compound & symmetry & case & theory & remark & result \\
\hline
alpha-quartz silicon(IV) oxide & #154 & B(Si)–Hf(Si) center, charge 0, spin 1/2, about C1 symmetry, nucleus: Si with 4 O at 1.60 to 1.61 Å, 4.26 Å from the atom with the most spin & DFT-HSE06 & the isotropic part lacks core polarization & Si-29 contact hyperfine constant -1.40 MHz; anisotropic HF interaction constant b for ²⁹Si (defined by A∥ = a + 2b) -0.23 MHz \\
H loss from adsorbed Si2H6 to give SiH3SiH2* and H* on the Ni/Si termination of NiSi(111) after preadsorption of 2.6 PF3/nm² & - & surface cell area 1.16 nm² & optB88-vdW//rev-vdW-DF2 & not checked against measurements & ΔE of reaction with adsorbates at infinite separation -1.22 eV \\